Task: estimate the PBE0-D3(BJ)//ωB97X-D3(BJ) result for the gas-phase dissociative electron attachment e⁻ + IrBr3 → IrBr2 + Br⁻ (remark: not checked against measurements).
Answer: thermodynamic threshold (T = 0 K) -1.10 eV